Computed values

Within PBEsol, Pb₃SnMn₂ [Fmm2] (+1.2% biaxial strain in the (001) plane) is found to have a mean density of states in a window of roughly ±0.2 eV centred on E_F of 0.823 states/eV per atom, a spin polarisation near the Fermi level of -27.02 %, a largest local spin magnetic moment μ_spin of 3.168 Bohr magnetons, a total energy per atom referenced to zero strain of 2.593 meV atom⁻¹ and a half-trace of the in-plane stress tensor (compression negative) of 1.364 GPa.

Within WC, Ru₇Ir [Fm-3m] is found to have a mean density of states in a window of roughly ±0.2 eV centred on E_F of 0.965 states/eV per atom.

PdZrGe [P6₃mc] was studied in r2SCAN, where its mean density of states in a window of roughly ±0.2 eV centred on E_F equals 0.267 states/eV per atom, its shear modulus (VRH average) equals 64.23 GPa, its VRH-averaged elastic modulus E equals 167.6 GPa, its total-energy difference E − E_Pnma equals 82.10 meV atom⁻¹, its VRH Poisson's ratio equals 0.304 and its longitudinal wave speed c_L in a polycrystal equals 5.207 km/s.

Ti₇Ir [Fm-3m] was studied in EV93, where its mean density of states in a window of roughly ±0.2 eV centred on E_F equals 1.851 states/eV per atom.

Zn₃Sb₂ [P-3m1] was studied in PBEsol, where its mean density of states in a window of roughly ±0.2 eV centred on E_F equals 0.315 states/eV per atom.

PbNbO3 [Pm-3m] was studied in PBEsol, where its mean density of states in a window of roughly ±0.2 eV centred on E_F equals 0.396 states/eV per atom, its shear modulus (VRH average) equals 34.16 GPa, its VRH-averaged elastic modulus E equals 96.84 GPa, its C11 equals 348.1 GPa, its C12 equals 119.8 GPa and its C44 equals 10.43 GPa.

Zr2CoPtSi2 [C2/m] was studied in HISS, where its mean density of states in a window of roughly ±0.2 eV centred on E_F equals 0.312 states/eV per atom, its shear modulus (VRH average) equals 129.2 GPa, its VRH-averaged elastic modulus E equals 319.7 GPa, its VRH Poisson's ratio equals 0.238, its longitudinal wave speed c_L in a polycrystal equals 6.487 km/s and its polycrystalline transverse sound velocity equals 3.805 km/s.

Within LDA, Al₄Ni₂CoTa [P4/mmm] is found to have a mean density of states in a window of roughly ±0.2 eV centred on E_F of 0.485 states/eV per atom, a spin polarisation near the Fermi level of -0.58 % and a largest local spin magnetic moment μ_spin of 0.634 Bohr magnetons.

Re₃S₄Te₂ [P3m1] was studied in SCAN+rVV10, where its mean density of states in a window of roughly ±0.2 eV centred on E_F equals 0.718 states/eV per atom.

Within r2SCAN, SnAu₃Pt₄ [I4/mmm] (on the lattice of Pt4Cu3Sn) is found to have a mean density of states in a window of roughly ±0.2 eV centred on E_F of 0.297 states/eV per atom.

AlSe [Fm-3m] was studied in LDA, where its mean density of states in a window of roughly ±0.2 eV centred on E_F equals 0.440 states/eV per atom and its average electron speed at the Fermi level equals 8.734 10⁵ m/s.

CoHf₅ [Cmmm] was studied in PBEsol, where its mean density of states in a window of roughly ±0.2 eV centred on E_F equals 1.117 states/eV per atom.